First-principles data

crystal, space group, functional, result
cubic InRhSb, "F-43m, cubic", r2SCAN meta-GGA, minimum rhodium–indium bond distance d_min 2.75 Å; minimum rhodium–antimony bond distance d_min 2.75 Å
monoclinic Cl4CoTl2, "P2_1/m, monoclinic", r2SCAN+U+rVV10, minimum cobalt–chlorine bond distance d_min 2.25 Å; minimum thallium–chlorine bond distance d_min 3.12 Å
tetragonal AuCa2Si3Zn4, "P-4m2, tetragonal", r2SCAN meta-GGA, minimum zinc–silicon bond distance d_min 2.38 Å; minimum gold–zinc bond distance d_min 2.56 Å; minimum calcium–zinc bond distance d_min 3.13 Å
tetragonal CaLa3Pd12, "P4/mmm, tetragonal", r2SCAN meta-GGA, minimum calcium–palladium bond distance d_min 2.91 Å; first-neighbor distance r(Pd–Pd) 2.91 Å; minimum lanthanum–palladium bond distance d_min 2.93 Å
Ta2Fe3Co, R-3m, r2SCAN meta-GGA, first-neighbor distance r(Fe–Fe) 2.39 Å; minimum iron–cobalt bond distance d_min 2.43 Å; minimum tantalum–cobalt bond distance d_min 2.80 Å
monoclinic Au3Ge2Sn2, "C2/m, monoclinic", r2SCAN meta-GGA, minimum gold–germanium bond distance d_min 2.49 Å; minimum gold–tin bond distance d_min 2.79 Å
monoclinic Ba2CaSb2, "P2_1/c, monoclinic", r2SCAN+rVV10, minimum calcium–antimony bond distance d_min 3.04 Å; minimum barium–antimony bond distance d_min 3.48 Å
rhombohedral InMg16Sr2, "R3m, rhombohedral", r2SCAN meta-GGA, minimum magnesium–indium bond distance d_min 2.99 Å; first-neighbor distance r(Mg–Mg) 3.01 Å; minimum strontium–indium bond distance d_min 3.57 Å; minimum strontium–magnesium bond distance d_min 3.69 Å